DFT-r2SCAN gives an O atom (bonded to 2 In and 2 Zn; 4.00 Å from the defect) at an O vacancy holding two H (charge +2; as one H on metal and a hydroxyl; the missing O was bonded to 3 Ga; nearest metals Ga at 1.6 Å, Ga at 2.1 Å, Ga at 2.7 Å, Ga at 2.9 Å and In at 3.4 Å) in a-InGaZnO4 obtained at a quenching rate of 3 K ps⁻¹ (remark: not checked against measurements; a learned potential made the glass; includes a lasting rearrangement of the glass; without the cell's charged background, about 0.2 eV higher per unit of positive charge; with the core hole its sign may differ) an initial-state O 1s core-level shift (CLS) from the mean O binding energy in the defect-free film of 0.39 eV and an initial-state contribution to the O 1s binding energy shift, referenced to the same atom with no defect present of 0.24 eV.
DFT-r2SCAN gives an O atom (bonded to 3 In and 1 Ga; 3.45 Å from the defect) at an O vacancy holding one H (charge -1; as H on metal; the missing O was bonded to 1 Ga and 2 Zn; nearest metals Zn at 1.6 Å, Zn at 1.9 Å, Ga at 2.0 Å, Zn at 2.9 Å and Ga at 3.3 Å) in amorphous phase of In-Ga-Zn-O with 1:1:2 cation stoichiometry (remark: not checked against measurements; a learned potential made the glass; it may ionize in a larger cell; metals trap two of the electrons, and in HSE06 such forms are almost never as stable as charge +1; without the cell's charged background, about 0.2 eV higher per unit of positive charge; with the core hole its sign may differ) an initial-state O 1s core-level shift (CLS) from the mean O binding energy in the defect-free film of 0.35 eV and an initial-state contribution to the O 1s binding energy shift, referenced to the same atom with no defect present of -0.01 eV.
DFT-r2SCAN predicts that an O atom (bonded to 3 Ga; 3.47 Å from the defect) at interstitial H (charge -1; as a hydroxyl; nearest metals Ga at 2.7 Å, In at 2.7 Å, In at 2.8 Å, In at 2.9 Å and In at 3.1 Å) in amorphous phase of In-Ga-Zn-O with 2:2:1 cation stoichiometry (remark: not checked against measurements; a learned potential made the glass; metals trap two of the electrons, and in HSE06 such forms are almost never as stable as charge +1; without the cell's charged background, about 0.2 eV higher per unit of positive charge; with the core hole its sign may differ) has an initial-state O 1s core-level shift (CLS) from the mean O binding energy in the defect-free film of 0.13 eV and an initial-state contribution to the O 1s binding energy shift, referenced to the same atom with no defect present of 0.13 eV.
DFT-r2SCAN gives an O vacancy (charge +2) in amorphous In-Ga-Zn oxide (In:Ga:Zn = 5:1:3) (remark: not checked against measurements; a learned potential made the glass; without the cell's charged background, about 0.2 eV higher per unit of positive charge; with the core hole its sign may differ; some sites aren't minima in HSE06; some sites include a lasting rearrangement of the glass) a defect-induced change in the average initial-state 1s binding energy of the same oxygen atoms within 4 Å of the defect (mean across 16 sites) of 0.16 eV, an initial-state O 1s binding energy shift (averaged over O atoms within 4 Å of the defect, relative to the same atoms in the defect-free structure, minimum of 16 sites) of -0.09 eV and an initial-state O 1s BE shift (avg. over O within 4 Å of the defect vs. same atoms without it, max. of 16 sites) of 0.36 eV.
DFT-r2SCAN gives an O atom (bonded to 1 In and 3 Zn; 3.01 Å from the defect) at interstitial H (charge -1; as H on metal; nearest metals Ga at 1.6 Å, Ga at 2.5 Å, Zn at 2.8 Å, Zn at 2.9 Å and Zn at 3.4 Å) in amorphous phase of In-Ga-Zn-O with 1:3:2 cation stoichiometry (remark: not checked against measurements; a learned potential made the glass; usually not the lowest form at this charge; includes a lasting rearrangement of the glass; without the cell's charged background, about 0.2 eV higher per unit of positive charge; with the core hole its sign may differ) an initial-state O 1s core-level shift (CLS) from the mean O binding energy in the defect-free film of -0.01 eV and an initial-state contribution to the O 1s binding energy shift, referenced to the same atom with no defect present of 0.08 eV.
DFT-r2SCAN predicts that an O atom (bonded to 1 In, 1 Ga and 1 Zn; 2.75 Å from the defect) at an O vacancy (charge +2; the missing O was bonded to 2 In, 1 Ga and 1 Zn; nearest metals Zn at 2.0 Å, In at 2.3 Å, In at 2.4 Å, Ga at 2.5 Å and Ga at 2.7 Å) in amorphous In-Ga-Zn oxide (In:Ga:Zn = 4:2:3) (remark: not checked against measurements; a learned potential made the glass; without the cell's charged background, about 0.2 eV higher per unit of positive charge; with the core hole its sign may differ) has an initial-state O 1s core-level shift (CLS) from the mean O binding energy in the defect-free film of 0.01 eV and an initial-state contribution to the O 1s binding energy shift, referenced to the same atom with no defect present of 0.35 eV.
DFT-r2SCAN predicts that an O atom (bonded to 2 In and 2 Zn; 2.97 Å from the defect) at interstitial H (charge -1; as a hydroxyl; nearest metals Zn at 2.3 Å, Zn at 2.5 Å, In at 2.6 Å, In at 2.6 Å and In at 2.9 Å) in amorphous phase of In-Ga-Zn-O with 3:1:2 cation stoichiometry (remark: not checked against measurements; a learned potential made the glass; it may ionize in a larger cell; metals trap two of the electrons, and in HSE06 such forms are almost never as stable as charge +1; without the cell's charged background, about 0.2 eV higher per unit of positive charge; with the core hole its sign may differ) has an initial-state O 1s core-level shift (CLS) from the mean O binding energy in the defect-free film of -0.10 eV and an initial-state contribution to the O 1s binding energy shift, referenced to the same atom with no defect present of -0.07 eV.
DFT-r2SCAN predicts that an O atom (bonded to 2 In and 1 Ga; 3.49 Å from the defect) at interstitial H (charge -1; as H on metal; nearest metals In at 1.7 Å, Zn at 2.3 Å, Ga at 3.0 Å, In at 3.4 Å and In at 3.4 Å) in amorphous phase of In-Ga-Zn-O with 2:1:1 cation stoichiometry (remark: not checked against measurements; a learned potential made the glass; usually not the lowest form at this charge; without the cell's charged background, about 0.2 eV higher per unit of positive charge; with the core hole its sign may differ) has an initial-state O 1s core-level shift (CLS) from the mean O binding energy in the defect-free film of -0.16 eV and an initial-state contribution to the O 1s binding energy shift, referenced to the same atom with no defect present of 0.00 eV.
DFT-r2SCAN predicts that an O atom (bonded to 1 Ga and 3 Zn; 3.02 Å from the defect) at an O vacancy holding one H (charge -1; as H on metal; the missing O was bonded to 1 In and 2 Zn; nearest metals Zn at 1.8 Å, In at 2.1 Å, Zn at 2.8 Å, Zn at 2.8 Å and Zn at 3.0 Å) in amorphous phase of In-Ga-Zn-O with 1:3:6 cation stoichiometry (remark: not checked against measurements; a learned potential made the glass; it may ionize in a larger cell; metals trap two of the electrons, and in HSE06 such forms are almost never as stable as charge +1; without the cell's charged background, about 0.2 eV higher per unit of positive charge; with the core hole its sign may differ) has an initial-state O 1s core-level shift (CLS) from the mean O binding energy in the defect-free film of 0.50 eV and an initial-state contribution to the O 1s binding energy shift, referenced to the same atom with no defect present of 0.00 eV.
DFT-r2SCAN gives an O atom (bonded to 2 In and 2 Zn; 2.48 Å from the defect) at interstitial H (charge -1; as a hydroxyl; nearest metals Zn at 2.4 Å, Zn at 2.5 Å, In at 2.5 Å, In at 2.6 Å and In at 2.7 Å) in amorphous indium-zinc oxide (1:1 In:Zn) (remark: not checked against measurements; a learned potential made the glass; it may ionize in a larger cell; metals trap two of the electrons, and in HSE06 such forms are almost never as stable as charge +1; includes a lasting rearrangement of the glass; without the cell's charged background, about 0.2 eV higher per unit of positive charge; with the core hole its sign may differ) an initial-state O 1s core-level shift (CLS) from the mean O binding energy in the defect-free film of -0.40 eV and an initial-state contribution to the O 1s binding energy shift, referenced to the same atom with no defect present of -0.34 eV.
DFT-r2SCAN gives an O atom (bonded to 3 In and 1 Ga; 2.86 Å from the defect) at an O vacancy holding one H (charge -1; as H on metal; the missing O was bonded to 3 Ga; nearest metals In at 1.6 Å, Zn at 1.7 Å, In at 2.6 Å, Ga at 2.7 Å and Zn at 3.9 Å) in amorphous phase of In-Ga-Zn-O with 1:2:1 cation stoichiometry (remark: not checked against measurements; a learned potential made the glass; metals trap two of the electrons, and in HSE06 such forms are almost never as stable as charge +1; without the cell's charged background, about 0.2 eV higher per unit of positive charge; with the core hole its sign may differ) an initial-state O 1s core-level shift (CLS) from the mean O binding energy in the defect-free film of 0.21 eV and an initial-state contribution to the O 1s binding energy shift, referenced to the same atom with no defect present of -0.26 eV.
DFT-r2SCAN predicts that an O atom (bonded to 1 Ga and 3 Zn; to 1 Ga and 2 Zn without the defect; 3.22 Å from the defect) at an O vacancy holding two H (charge +2; as one H on metal and a hydroxyl; the missing O was bonded to 2 Ga and 2 Zn; nearest metals Ga at 1.8 Å, Zn at 2.6 Å, Zn at 2.9 Å, Ga at 3.0 Å and Zn at 3.1 Å) in amorphous gallium-zinc oxide (1:1 Ga:Zn) (remark: not checked against measurements; a learned potential made the glass; without the cell's charged background, about 0.2 eV higher per unit of positive charge; with the core hole its sign may differ) has an initial-state O 1s core-level shift (CLS) from the mean O binding energy in the defect-free film of -0.12 eV and an initial-state contribution to the O 1s binding energy shift, referenced to the same atom with no defect present of 0.29 eV.